Al5InAsSb5 (space group Cm) by PET-OMAD-S (machine-learned potential) -> lowest optical phonon frequency at Γ (imaginary shown as negative) 37.84 cm⁻¹
Ga₇InTe₃Se₅ (space group #156), +1.12% [112̄0]/[0001] shear strain by PBE+D3(BJ) -> E_strain 0.101 meV atom⁻¹, τ 0.106 GPa
ZrMg₄N₄ (space group #215), (001) in-plane biaxial strain of +1.5%, no out-of-plane cell relaxation by PBE0@PBE -> calculated band gap 4.0 eV
zinc-blende InP (space group F-43m), -1% uniaxial strain along [111] by PET-MAD-S 1.6+D3(BJ) (machine-learned potential) -> E_strain 0.757 meV atom⁻¹, axial stress under uniaxial loading (tensile positive) -0.987 GPa